Computed values

Compound & Space group & Method & Largest local magnetic moment (spin contribution) [Bohr magnetons] \\
\hline
Sr$_3$LaFeO$_6$ & R$\bar{3}$c & PBE+U & 4.220 \\
CeGdCuO$_4$ & Cmcm & HSE06 & 6.873 \\